SrCaZr2O6 in Cmmm
functional: DFT (PBEsol)
calculated smallest direct gap: 3.278 eV

In4AlPAs4 in Cm, -2% biaxial strain in the (010) plane
functional: DFT (PBEsol)
remark: doubtful: the gap is so narrow that the bands may be inverted
electron effective mass: 0.03 m_e